{"compound": "CaSnCl₄", "space_group": "P4/nmm", "method": "rev-vdW-DF2", "E_form [eV per atom]": -1.69}
{"compound": "SiZrCN", "space_group": "P4/mmm", "method": "PBEsol", "E_form [eV per atom]": -0.46}